{"formula": "yttrium boride (Y2B5)", "sg": "P21/c", "xc": "DFT (r2SCAN)", "modulus of elasticity in shear [GPa]": 103, "Young's modulus (Y) [GPa]": 245}
{"formula": "manganese tetraboride (MnB4)", "sg": "Pnnm", "xc": "DFT (r2SCAN)", "second-highest principal plasma energy divided by the highest": 0.91, "fraction of incident solar radiation absorbed by a flat surface [%]": 57, "T_vis (daylight, 10 nm thick film) [%]": 27, "negative of the ratio of the real to the imaginary part of the permittivity at 350 nm": 0.00, "reflectance (350 nm) [%]": 44, "polarised reflectance contrast ΔR at 350 nm [points]": 14}
{"formula": "lithium copper tantalum sulfide (Li2CuTaS4)", "sg": "P-42m", "case": "temperature: 300", "xc": "Boltzmann equation in PET-MAD, on a structure that the potential relaxed and DFT didn't", "mean phonon thermal conductivity κ_ph at 300 K from the Peierls-Boltzmann equation with a learned interatomic potential [W/mK]": 4.58, "largest principal value of the lattice thermal conductivity tensor at 300 K (machine learning interatomic potential, phonon BTE) [W/mK]": 8.81, "lowest principal lattice thermal conductivity (LTC) at 300 K from a phonon BTE calculation with a machine learning potential (MLP) [W/mK]": 2.46, "ratio of largest to smallest principal lattice thermal conductivity at 300 K from the phonon Boltzmann equation with a machine-learnt potential": 3.59, "mean phonon thermal conductivity κ_ph at 300 K for isotopically pure material (Boltzmann transport, machine-learned force field) [W/mK]": 4.60, "average phonon linewidth as a percentage of frequency at 300 K from a BTE calculation with a machine learning potential (MLP) [%]": 4.90}
{"formula": "Ba3MgTe2S3", "sg": "Imm2", "case": "(301) surface", "xc": "r2SCAN+rVV10", "surface energy γ [J/m2]": 0.4}